[ωB97M-V with measured sublimation enthalpies and rev-vdW-DF2's formation energy of the solid] MoSi2(s) formation via MoCl5(g) + 13/4 SiH3CH3(g) → MoSi2(s) + 5/4 SiCl4(g) + 13/4 H2(g) + 13/4 CH4(g) (remark: this method missed its lab check): reaction enthalpy at 298 K = -7.43 eV
[CCSD(T) with measured sublimation enthalpies] reaction Mo((CH3)3CN)2Cl2(g) + 1/2 O2(g) → Mo(s) + 2 CH3C(CH3)NH(g) + 1/2 C2H4(g) + CO(g) + 2 HCl(g): reaction enthalpy at 298 K = 0.84 eV